## ordered Sc0.5In0.5N [R-3m, rhombohedral]
PBE+D2 results
theoretical direct band gap: 2.323 eV

## KAgCl2 [Cm, monoclinic]
HSE06@PBE results
theoretical direct band gap: 3.550 eV

## LuZn3PAs2 [P-6m2], +1% uniaxial strain along [0001], other dimensions held
PBE0@PBE results
theoretical direct band gap: 2.376 eV

## ordered MgSn0.5Ge0.5O3 [R3, rhombohedral]
HSE06@PBE results
theoretical direct band gap: 3.933 eV

## RbO4Cl [F-43m, cubic], with the lattice vectors of CsO4Cl
rev-vdW-DF2 results
theoretical direct band gap: 4.554 eV

## Sr2TiPbO6 [P4/mmm, tetragonal]
PBEsol results
theoretical direct band gap: 1.165 eV

## LiBiO3 [P21/c, monoclinic], with the lattice vectors of LiNbO3
HSE06 results
theoretical direct band gap: 2.219 eV
measured: unstrained LiBiO3 (Pccn): optical gap 1.8 eV (diffuse reflectance)

## berlinite (AlPO4) [P3121], +1.5% uniaxial strain along [11-20]
PBE0@PBE results
theoretical direct band gap: 8.443 eV

## BiSbS3, free-standing 2D crystal, ε_biax = +3% in plane
HSE06@PBE results
theoretical direct band gap: 1.748 eV

## Mg2Zn5S6Se [R3m, rhombohedral], with the lattice vectors of Cd2Zn5S6Se
LDA results
theoretical direct band gap: 1.488 eV

## CaMgAsI [Pmm2], +1.5% biaxial strain in the (001) plane
PBE0 results
theoretical direct band gap: 2.819 eV

## ordered Cd0.5Hg0.5Se0.25Te0.75 [R3m, rhombohedral], (0001) in-plane biaxial strain of +1.5%
B3LYP results
theoretical direct band gap: 0.570 eV